Pb2TaO4 (I4/mmm) by DFT (LDA) -> ΔH_f -2.15 eV atom⁻¹
TaRuFeIn (F-43m) by RPA@r2SCAN -> ΔH_f -0.19 eV atom⁻¹
Mn2Ag2AsS6 (C2/m), C2/m order with 56% unlike pairs by hybrid DFT (HSE06) (remark: doubtful: it includes the strain energy of another functional's geometry) -> ΔH_f -0.28 eV atom⁻¹
CaIr2In2 (I4/mmm), started as Fmmm by DFT (r2SCAN) -> ΔH_f -0.41 eV atom⁻¹